With PBE0-D3(BJ)//ωB97X-D3(BJ), we obtain for the gas-phase dissociative electron attachment e⁻ + GaH2Et → GaHEt + H⁻ (remark: not checked against measurements) a thermochemical threshold energy at 0 K of 2.68 eV.